1. SnMnNiSe3 [P2_1/m, No. 11]: r²SCAN+rVV10 number of 3d electrons per nickel atom in filled states 8.8, centre of gravity of the occupied Ni 3d states with respect to the Fermi energy -2.01 eV, number of 3d electrons per manganese atom in filled states 5.3, centre of gravity of the occupied Mn 3d states with respect to the Fermi energy -3.39 eV, number of 5s electrons per tin atom in filled states 1.7, centre of gravity of the occupied Sn 5s states with respect to the Fermi energy -6.52 eV
2. Sn3Bi [Fm-3m]: r²SCAN+rVV10 number of 5s electrons per tin atom in filled states 1.7, centre of gravity of the occupied Sn 5s states with respect to the Fermi energy -6.57 eV, number of 5p electrons per tin atom in filled states 2.3, centre of gravity of the occupied Sn 5p states with respect to the Fermi energy -3.16 eV, number of 6s electrons per bismuth atom in filled states 1.9, centre of gravity of the occupied Bi 6s states with respect to the Fermi energy -10.84 eV
3. Ti2Sr2SbAsOF2 [I4mm, No. 107]: DFT (r2SCAN) number of 3d electrons per titanium atom in filled states 2.7, occupied Ti 3d band center relative to the valence band maximum -2.43 eV, number of 5s electrons per antimony atom in filled states 1.7, occupied Sb 5s band center relative to the valence band maximum -9.32 eV, number of 5p electrons per antimony atom in filled states 4.2, occupied Sb 5p band center relative to the valence band maximum -2.30 eV
4. Sc2Pt2Ga3Al [Cm]: DFT (r2SCAN) number of 3d electrons per scandium atom in filled states 1.8, centre of gravity of the occupied Sc 3d states with respect to the Fermi energy -2.12 eV, number of 5d electrons per platinum atom in filled states 8.9, centre of gravity of the occupied Pt 5d states with respect to the Fermi energy -4.02 eV, number of 4s electrons per gallium atom in filled states 1.1, centre of gravity of the occupied Ga 4s states with respect to the Fermi energy -7.02 eV